PBE gives InCuO (space group Aem2, No. 39) a ΔH_f of -0.4 eV/atom.

r²SCAN+D3(BJ) predicts that TaNb2VO10 (space group Pm, No. 6) (-1.5% uniaxial strain along [100]) has a calculated E_g of 2.0 eV.